{"formula": "tetragonal InAlPd₄La", "sg": "I-4m2, #119", "xc": "r²SCAN", "enthalpy of formation [eV atom⁻¹]": -0.80}
{"formula": "orthorhombic BiSnPt₂", "sg": "Pmmn, #59", "xc": "r²SCAN", "enthalpy of formation [eV atom⁻¹]": -0.44}
{"formula": "TaSi6C7", "sg": "R3m", "xc": "GGA-PBEsol", "enthalpy of formation [eV atom⁻¹]": -0.15}
{"formula": "NbNi8", "sg": "I4/mmm", "xc": "BEEF-vdW", "remark": "doubtful: it includes the strain energy of another functional's geometry", "enthalpy of formation [eV atom⁻¹]": -0.11}
{"formula": "La3Al3TlSn2", "sg": "Cm", "xc": "optB88-vdW", "remark": "doubtful: it includes the strain energy of another functional's geometry", "enthalpy of formation [eV atom⁻¹]": -0.52}
{"formula": "monoclinic Al₈N₄P₂SbAs", "sg": "Pm, #6", "xc": "r²SCAN", "enthalpy of formation [eV atom⁻¹]": -0.64}
{"formula": "Cu5GaAl2", "sg": "I4/mmm", "xc": "HSE", "remark": "doubtful: it includes the strain energy of another functional's geometry", "enthalpy of formation [eV atom⁻¹]": -0.18}
{"formula": "orthorhombic Ag₃Au₃Mg₂", "sg": "Immm, #71", "xc": "HSE", "remark": "doubtful: it includes the strain energy of another functional's geometry", "enthalpy of formation [eV atom⁻¹]": -0.26}
{"formula": "tetragonal AlSc₅Mg₄", "sg": "P4/mmm, #123", "xc": "GGA-PBEsol", "enthalpy of formation [eV atom⁻¹]": -0.12}
{"formula": "cubic Cr₂₃C₆", "sg": "Fm-3m, #225", "xc": "LDA", "enthalpy of formation [eV atom⁻¹]": -0.13, "experiment": "formation enthalpy = -328.4 kJ/mol (cubic, 298 K)"}
{"formula": "monoclinic NbAlO₄", "sg": "P2/c, #13", "xc": "HSE", "enthalpy of formation [eV atom⁻¹]": -2.91}
{"formula": "Sn3Sb6Te7Se5", "sg": "P1", "xc": "r2SCAN+rVV10", "enthalpy of formation [eV atom⁻¹]": -0.23}
{"formula": "hexagonal Zr₃Hf₃GeSi₂", "sg": "P-62m, #189", "xc": "optB88-vdW", "remark": "doubtful: it includes the strain energy of another functional's geometry", "enthalpy of formation [eV atom⁻¹]": -0.60}
{"formula": "monoclinic Zr₅SSe₉", "sg": "Cm, #8", "xc": "LDA", "remark": "doubtful: it includes the strain energy of another functional's geometry", "enthalpy of formation [eV atom⁻¹]": -1.44}
{"formula": "trigonal Tl₂Po", "sg": "P3, #143", "xc": "PET-MAD-S 1.6 (machine-learned potential)", "remark": "doubtful: it includes the strain energy of another functional's geometry", "enthalpy of formation [eV atom⁻¹]": -0.25}
{"formula": "rhombohedral V₃TiO₆", "sg": "R3, #146", "xc": "r²SCAN", "enthalpy of formation [eV atom⁻¹]": -2.84}
{"formula": "L21 GaNi₂V", "xc": "mBEEF", "remark": "doubtful: it includes the strain energy of another functional's geometry", "enthalpy of formation [eV atom⁻¹]": -0.39}
{"formula": "monoclinic Cd₃MgSe₂Te₂", "sg": "Cm, #8", "xc": "GGA-PBEsol", "enthalpy of formation [eV atom⁻¹]": -0.61}
{"formula": "triclinic In₂SiO₅", "sg": "P-1, #2", "xc": "LDA", "remark": "doubtful: it includes the strain energy of another functional's geometry", "enthalpy of formation [eV atom⁻¹]": -2.31}
{"formula": "SnPbSi6C4Ge4", "sg": "Amm2", "xc": "MS2", "remark": "doubtful: it includes the strain energy of another functional's geometry", "enthalpy of formation [eV atom⁻¹]": 0.39}
{"formula": "orthorhombic HgAgSCl", "sg": "Pmma, #51", "xc": "AM05", "enthalpy of formation [eV atom⁻¹]": -0.30}
{"formula": "Sc2Rh4ZnSn", "sg": "R-3m", "xc": "optPBE-vdW", "remark": "doubtful: it includes the strain energy of another functional's geometry", "enthalpy of formation [eV atom⁻¹]": -0.84}
{"formula": "orthorhombic Ru₂NiCuLa₂Ge₄", "sg": "C222, #21", "xc": "SevenNet-0 (machine-learned potential)", "enthalpy of formation [eV atom⁻¹]": -0.67}
{"formula": "rhombohedral NdNaSe₂", "sg": "R-3m, #166", "xc": "r²SCAN", "remark": "doubtful: the cell isn't fully relaxed", "enthalpy of formation [eV atom⁻¹]": -1.98}